Within DFT-r2SCAN, an O atom (bonded to 2 In and 1 Ga; 3.18 Å from the defect) at an O vacancy (charge +2; the missing O was bonded to 3 In and 1 Ga; nearest metals In at 2.1 Å, Ga at 2.3 Å, In at 2.5 Å, In at 3.0 Å and Ga at 3.3 Å) in a-InGaZnO4 (remark: not checked against measurements; a learned potential made the glass; includes a lasting rearrangement of the glass; without the cell's charged background, about 0.2 eV higher per unit of positive charge; with the core hole its sign may differ) is found to have an initial-state O 1s binding-energy shift (relative to its element's mean in the defect-free film) of -0.07 eV and an initial-state O 1s binding-energy shift (relative to the same atom without the defect) of 0.09 eV.